First-principles data

CoZn [P4/mmm]; r²SCAN; magnetisation μ_0M computed with the r²SCAN functional 0.00 T
Mn$_4$AsPo$_3$ [P$\bar{6}$m2, hexagonal]; r²SCAN; magnetisation μ_0M computed with the r²SCAN functional 0.00 T
GdSI [Pmmn, orthorhombic]; r²SCAN; magnetisation μ_0M computed with the r²SCAN functional 0.00 T
FeIr [Pm$\bar{3}$m, cubic]; r²SCAN; magnetisation μ_0M computed with the r²SCAN functional 0.00 T